Computed values

Compound & Space group & Functional & Bulk modulus B [GPa] & measured \\
\hline
LiMg$_{2}$S$_{8}$TlZn$_{4}$ & Pmn2$_{1}$, orthorhombic & r²SCAN+rVV10 & 63 & - \\
Gd2YO3ClF2 & P-3m1 & r²SCAN+rVV10 & 72 & - \\
scandium titanium cobalt silicide ScTiCo$_{2}$Si$_{2}$ & P2$_{1}$/m, monoclinic & DFT (r2SCAN) & 149 & - \\
scandium bismuth antimonide Sc$_{2}$BiSb & R$\bar{3}$m, rhombohedral & DFT (r2SCAN) & 67 & - \\
Ge$_{5}$Sb$_{5}$Ti$_{4}$W & P4/n, tetragonal & DFT (r2SCAN) & 116 & - \\
FNb$_{7}$S$_{12}$ & P31m, trigonal & r²SCAN+rVV10 & 31 & - \\
ZrNiH3 & Cmcm & DFT (r2SCAN) & 161 & - \\
Al$_{7}$F$_{30}$KSi$_{2}$ & C2/c, monoclinic & DFT (r2SCAN) & 42 & - \\
Sc2Ir2O7 & Fd-3m & DFT (r2SCAN) & 228 & - \\
intermetallic ThPt$_{2}$In & P6$_{3}$/mmc, hexagonal & DFT (r2SCAN) & 145 & - \\
CALGO (CaGdAlO$_{4}$) & I4mm, tetragonal & DFT (r2SCAN) & 179 & - \\
calcium thorium carbide Ca$_{2}$Th$_{2}$C$_{5}$ & Pbam, orthorhombic & DFT (r2SCAN) & 88 & - \\
ordered K$_{6}$Mg$_{0.75}$Hg$_{0.25}$I$_{8}$ & Pm$\bar{3}$m, cubic & r²SCAN+rVV10 & 13 & - \\
CsKCa6Si2As2 & P2/m & DFT (r2SCAN) & 20 & - \\
α-Y2Si2O7 & P-1 & DFT (r2SCAN) & 137 & Y2Si2O7 (γ, P21/c): bulk modulus = 112 GPa (ceramic) \\
strontium lutetium sulfide SrLu$_{2}$S$_{4}$ & Pnma, orthorhombic & r²SCAN+rVV10 & 72 & - \\
rhodium titanium selenide RhTi$_{3}$Se$_{6}$ & R$\bar{3}$, rhombohedral & DFT (r2SCAN) & 68 & - \\
scandium zirconium nitride Sc$_{4}$Zr$_{3}$N$_{8}$ & R$\bar{3}$m, rhombohedral & DFT (r2SCAN) & 209 & - \\
Cu3Pb & P4/nmm & DFT (r2SCAN) & 68 & - \\
AlGe$_{7}$Ni$_{8}$O$_{48}$Te$_{8}$ & P312, trigonal & r²SCAN+U & 159 & - \\
MnFe6Co4Al & Pmm2 & DFT (r2SCAN) & 173 & - \\
BaSi4O9 & Ama2 & DFT (r2SCAN) & 48 & - \\
barium iridium boride BaIr$_{2}$B$_{2}$ & I4/mmm, tetragonal & DFT (r2SCAN) & 109 & - \\
rocksalt lanthanum antimonide & - & DFT (r2SCAN) & 55 & bulk modulus = 71.5 GPa \\
calcium silver cadmium arsenide Ca$_{2}$AgCd$_{3}$As$_{4}$ & P$\bar{3}$m1, trigonal & DFT (r2SCAN) & 56 & - \\
intermetallic Ta$_{3}$W$_{2}$Ni$_{4}$ & I4/mmm, tetragonal & DFT (r2SCAN) & 249 & - \\
Ag$_{2}$AlBO$_{4}$ & I$\bar{4}$, tetragonal & DFT (r2SCAN) & 159 & - \\
TiNbAl2 & I4/mmm & DFT-PBEsol & 139 & - \\
Ba$_{6}$Sb$_{2}$Te$_{3}$ & R$\bar{3}$c, rhombohedral & r²SCAN+rVV10 & 23 & - \\
sodium calcium iridium oxide NaCa$_{3}$IrO$_{6}$ & R$\bar{3}$c, rhombohedral & DFT (r2SCAN) & 112 & - \\
YAgSe2 & Pnma & DFT (r2SCAN) & 53 & - \\
indium oxyfluoride (InOF) & P6$_{3}$mc, hexagonal & r²SCAN+rVV10 & 110 & - \\